Calculated properties

interstitial H in amorphous In-Al-O with an In/Al atomic ratio of 2/1; r2SCAN (remark: a learned potential made the glass; not checked against measurements; some of its traps are shallow in r2SCAN, and may ionise in a larger cell); standard deviation over sites of the energy difference ΔE (hydroxyl adjacent to two trapped electrons minus hydride) at charge -1: 0.40 eV